{"formula": "the reactant complex of the gas-phase abstraction Rh(EtCp)(CO)2 + CH3 → Rh(cyclo[C(CHCH3)CHCHCHCH])(CO)2 + CH4", "case": "doublet", "xc": "PW6B95-D3(BJ)//ωB97X-D3(BJ)", "remark": "not checked against measurements", "relative enthalpy at 298 K (vs. separated reactants) [kJ/mol]": -5.3}
{"formula": "the reactant complex of the gas-phase oxidative addition RhCl(PF3) + H2S → RhH(SH)Cl(PF3)", "case": "triplet", "xc": "r²SCAN-D4//ωB97X-D3(BJ)", "remark": "not checked against measurements", "relative enthalpy at 298 K (vs. separated reactants) [kJ/mol]": -80.9}
{"formula": "complex of BBr2Cl with Al(CH3)2Br formed when BBr3 and Al(CH3)2Cl exchange ligands in the gas phase", "case": "singlet", "xc": "r²SCAN-D4//ωB97X-D3(BJ)", "remark": "not checked against measurements", "relative enthalpy at 298 K (vs. separated reactants) [kJ/mol]": -39.2}
{"formula": "pre-reaction minimum on the gas-phase Zr(N(CH3)2)4 + H → Zr(CH3NCH2)(N(CH3)2)3 + H2 abstraction pathway", "case": "doublet", "xc": "PBE0-D3(BJ)//ωB97X-D3(BJ)", "remark": "not checked against measurements", "relative enthalpy at 298 K (vs. separated reactants) [kJ/mol]": -39.5}
{"formula": "the product complex of the gas-phase protolysis Al(CH3)2Cl + H2O2 → Al(CH3)(OOH)Cl + CH4", "case": "singlet", "xc": "ωB97M-V//ωB97X-D3(BJ)", "remark": "not checked against measurements", "relative enthalpy at 298 K (vs. separated reactants) [kJ/mol]": -155.9}
{"formula": "pre-reaction complex of the gas-phase protolysis ZrCl4 + HN(CH3)2 → Zr(N(CH3)2)Cl3 + HCl", "case": "singlet", "xc": "PBE0-D3(BJ)//ωB97X-D3(BJ)", "remark": "not checked against measurements", "relative enthalpy at 298 K (vs. separated reactants) [kJ/mol]": -103.2}
{"formula": "initial complex formed between AlF3 and CH3CH2OH in the gas phase before protolytic cleavage to Al(CH3CH2O)F2 and HF", "case": "singlet", "xc": "PW6B95-D3(BJ)//ωB97X-D3(BJ)", "remark": "not checked against measurements", "relative enthalpy at 298 K (vs. separated reactants) [kJ/mol]": -147.4}
{"formula": "initial complex formed between HfI4 and CH3SH in the gas phase before protolytic cleavage to Hf(CH3S)I3 and HI", "case": "singlet", "xc": "r²SCAN-D4//ωB97X-D3(BJ)", "remark": "not checked against measurements", "relative enthalpy at 298 K (vs. separated reactants) [kJ/mol]": -51.3}
{"formula": "product complex of the gas-phase abstraction Pt(CH3)3Cp + O → Pt(CH2)(CH3)2Cp + OH", "case": "triplet", "xc": "PW6B95-D3(BJ)//ωB97X-D3(BJ)", "remark": "not checked against measurements", "relative enthalpy at 298 K (vs. separated reactants) [kJ/mol]": -41.1}
{"formula": "reactant complex (RC) of Rh(Me-amd)(CO) + H2S → RhH(Me-amd)(SH)(CO), a gas-phase oxidative addition", "case": "singlet; Me-amd: N,N'-dimethylacetamidinate", "xc": "ωB97M-V//ωB97X-D3(BJ)", "remark": "not checked against measurements", "relative enthalpy at 298 K (vs. separated reactants) [kJ/mol]": -118.3}
{"formula": "initial complex formed between HfI4 and PH3 in the gas phase before protolytic cleavage to Hf(PH2)I3 and HI", "case": "singlet", "xc": "PW6B95-D3(BJ)//ωB97X-D3(BJ)", "remark": "not checked against measurements", "relative enthalpy at 298 K (vs. separated reactants) [kJ/mol]": -50.3}
{"formula": "reactant complex of the gas-phase abstraction Co(acac)2 + O → Co(CH3C(O)CHC(CH2)O)(acac) + OH", "case": "sextet; acac: acetylacetonate", "xc": "r²SCAN-D4//ωB97X-D3(BJ)", "remark": "not checked against measurements", "relative enthalpy at 298 K (vs. separated reactants) [kJ/mol]": -204.4}
{"formula": "an intermediate of the gas-phase ligand exchange Co(CH2CHCH2)(CO)3 + Al(CH3)3 → Co(CH3)(CO)3 + Al(CH2CHCH2)(CH3)2", "case": "singlet, with both the old and the new bonds", "xc": "ωB97M-V//ωB97X-D3(BJ)", "remark": "not checked against measurements", "relative enthalpy at 298 K (vs. separated reactants) [kJ/mol]": 46.4}
{"formula": "reactant complex of the gas-phase ligand exchange Ir(Me-amd)(CO)2 + Al(CH3)3 → Ir(CH3)(CO)2 + Al(Me-amd)(CH3)2", "case": "singlet; Me-amd: N,N'-dimethylacetamidinate", "xc": "r²SCAN-D4//ωB97X-D3(BJ)", "remark": "not checked against measurements", "relative enthalpy at 298 K (vs. separated reactants) [kJ/mol]": -84.3}
{"formula": "product complex of the gas-phase ligand exchange NiCl2 + Al(N(CH3)2)3 → Ni(N(CH3)2)Cl + Al(N(CH3)2)2Cl", "case": "triplet", "xc": "ωB97M-V//ωB97X-D3(BJ) (ωB97X-V for some structures)", "remark": "not checked against measurements", "relative enthalpy at 298 K (vs. separated reactants) [kJ/mol]": -240.5}
{"formula": "product complex of the gas-phase ligand exchange MoO2(acac)2 + Zn(C2H5)2 → MoO2(C2H5)(acac) + Zn(C2H5)(acac)", "case": "singlet; acac: acetylacetonate", "xc": "ωB97M-V//ωB97X-D3(BJ)", "remark": "not checked against measurements", "relative enthalpy at 298 K (vs. separated reactants) [kJ/mol]": -108.2}
{"formula": "reactant complex of the gas-phase abstraction Ru(EtCp)(dmpd) + F → Ru(cyclo[C(CHCH3)CHCHCHCH])(dmpd) + HF", "case": "doublet; dmpd: 2,4-dimethylpentadienyl", "xc": "r²SCAN-D4//ωB97X-D3(BJ)", "remark": "not checked against measurements", "relative enthalpy at 298 K (vs. separated reactants) [kJ/mol]": -262.1}
{"formula": "the product complex of the gas-phase ligand exchange Rh(C2H4)2(acac) + SiH3N(CH3)2 → Rh(N(CH3)2)(C2H4)2 + SiH3OC(CH3)(CHC(CH3)(O))", "case": "singlet; acac: acetylacetonate", "xc": "r²SCAN-D4//ωB97X-D3(BJ)", "remark": "not checked against measurements", "relative enthalpy at 298 K (vs. separated reactants) [kJ/mol]": -11.5}
{"formula": "the reactant complex of the gas-phase ligand exchange NbI5 + SiH(CH3)3 → NbHI4 + SiI(CH3)3", "case": "singlet", "xc": "r²SCAN-D4//ωB97X-D3(BJ)", "remark": "not checked against measurements", "relative enthalpy at 298 K (vs. separated reactants) [kJ/mol]": -40.1}
{"formula": "reactant complex of the gas-phase abstraction Cu(Me-amd) + CH3 → Cu(CH3NC(CH3)NCH2) + CH4", "case": "doublet; Me-amd: N,N'-dimethylacetamidinate", "xc": "r²SCAN-D4//ωB97X-D3(BJ)", "remark": "not checked against measurements", "relative enthalpy at 298 K (vs. separated reactants) [kJ/mol]": -187.7}
{"formula": "the reactant complex of the gas-phase abstraction Sc(Me-amd)Cp2 + CH3 → Sc(CH3NC(CH3)NCH2)Cp2 + CH4", "case": "doublet; Me-amd: N,N'-dimethylacetamidinate", "xc": "PBE0-D3(BJ)//ωB97X-D3(BJ)", "remark": "not checked against measurements", "relative enthalpy at 298 K (vs. separated reactants) [kJ/mol]": -6.0}
{"formula": "the reactant complex of the gas-phase abstraction Al(C2H5)3 + F → Al(CH3CH)(C2H5)2 + HF", "case": "doublet", "xc": "r²SCAN-D4//ωB97X-D3(BJ)", "remark": "not checked against measurements", "relative enthalpy at 298 K (vs. separated reactants) [kJ/mol]": -414.7}
{"formula": "reactant complex of the gas-phase protolysis Rh(C2H4)2Cp + CH3C(O)OH → Rh(CH3C(O)O)(C2H4)2 + CpH", "case": "singlet", "xc": "PW6B95-D3(BJ)//ωB97X-D3(BJ)", "remark": "not checked against measurements", "relative enthalpy at 298 K (vs. separated reactants) [kJ/mol]": -33.5}
{"formula": "reactant complex of the gas-phase reaction Ru(acac)2(CO)2 + C6H5OH → Ru(OC6H5)(acac)(CO)2 + Hacac", "case": "singlet; second reactant: a molecular model of a phenolic hydroxyl; surface modeled: an oxidised carbon mask, or a resist; Hacac: acetylacetone (enol), acac: acetylacetonate", "xc": "ωB97M-V//ωB97X-D3(BJ)", "remark": "not checked against measurements", "relative enthalpy at 298 K (vs. separated reactants) [kJ/mol]": -49.3}
{"formula": "entrance-channel complex of gas-phase protonolysis, WOF4 + CH3CH(CH3)OH → WO(CH3CH(CH3)O)F3 + HF", "case": "singlet", "xc": "r²SCAN-D4//ωB97X-D3(BJ)", "remark": "not checked against measurements", "relative enthalpy at 298 K (vs. separated reactants) [kJ/mol]": -90.3}
{"formula": "the reactant complex of the gas-phase ligand exchange InH2F + BH3 → InH3 + BH2F", "case": "singlet", "xc": "r²SCAN-D4//ωB97X-D3(BJ)", "remark": "not checked against measurements", "relative enthalpy at 298 K (vs. separated reactants) [kJ/mol]": -126.0}
{"formula": "product complex of the gas-phase protolysis MoHCp(CO)3 + HCl → MoHCl(CO)3 + CpH", "case": "singlet", "xc": "r²SCAN-D4//ωB97X-D3(BJ)", "remark": "not checked against measurements", "relative enthalpy at 298 K (vs. separated reactants) [kJ/mol]": 58.9}
{"formula": "reactant complex of the gas-phase protolysis Al(CH3CH(CH3)O)(CH3)2 + PH3 → Al(CH3CH(CH3)O)(CH3)(PH2) + CH4", "case": "singlet", "xc": "ωB97M-V//ωB97X-D3(BJ)", "remark": "not checked against measurements", "relative enthalpy at 298 K (vs. separated reactants) [kJ/mol]": -32.7}
{"formula": "the product complex of the gas-phase abstraction IrH(CO)4 + O → Ir(CO)4 + OH", "case": "triplet", "xc": "ωB97M-V//ωB97X-D3(BJ)", "remark": "not checked against measurements; strong spin-orbit coupling is left out", "relative enthalpy at 298 K (vs. separated reactants) [kJ/mol]": -128.2}
{"formula": "product complex of the gas-phase silylation Co(tmeda)Cl2 + SiH2Cl2 → Co(SiHCl2)(tmeda)Cl + HCl", "case": "quartet; tmeda: tetramethylethylenediamine", "xc": "PW6B95-D3(BJ)//ωB97X-D3(BJ)", "remark": "not checked against measurements", "relative enthalpy at 298 K (vs. separated reactants) [kJ/mol]": 79.2}
{"formula": "reactant complex of the gas-phase protolysis Ni(tmeda)Cl2 + CH3CH(CH3)OH → Ni(CH3CH(CH3)O)(tmeda)Cl + HCl", "case": "triplet; tmeda: tetramethylethylenediamine", "xc": "ωB97M-V//ωB97X-D3(BJ)", "remark": "not checked against measurements", "relative enthalpy at 298 K (vs. separated reactants) [kJ/mol]": -64.9}
{"formula": "reactant complex of the gas-phase addition Nb((CH3)3CN)(N(CH3)2)3 + SiH2Cl2 → Nb(SiH2ClNC(CH3)3)(N(CH3)2)3Cl", "case": "singlet", "xc": "r²SCAN-D4//ωB97X-D3(BJ)", "remark": "not checked against measurements", "relative enthalpy at 298 K (vs. separated reactants) [kJ/mol]": -42.9}